{"formula": "silanol-terminated SiO2 (α-cristobalite, (101) face) with 4.9 single ≡Si–OH sites per nm²", "case": "adsorbed product of the step O-H* + SiMe3(NEt2) → O-SiMe2(NEt2)* + CH4, surface concentration Γ = 0.61 nm⁻²", "xc": "r²SCAN on r²SCAN+rVV10 geometries", "remark": "the product may have lower forms", "ΔE_vac (adsorbate-covered minus adsorbate-free surface) [eV]": -0.65}
{"formula": "In2RhLi", "sg": "Fm-3m", "case": "r2SCAN lattice parameters and atomic positions", "xc": "DFT-r2SCAN", "ballistic conductance per unit area across the (001) plane [×10¹⁵ S/m²]": 0.804, "ballistic conductance per unit area across the (110) plane [×10¹⁵ S/m²]": 0.770, "ballistic conductance per unit area across the (111) plane [×10¹⁵ S/m²]": 0.802}